compound, space group, case, theory, result
La2SiO4Se, Pbcm, -, HSE06, ε_∞ 4.62; refr. index 2.15; n_max − n_min 0.015; below-gap reflectance 0.133; electronic polarizability α_e 17.0 Å³ per formula unit
NiCuO2, C2/m, at 300 K, r²SCAN+U, 50% thermal conductivity accumulation frequency 84 cm-1; 90% thermal conductivity accumulation frequency 213 cm-1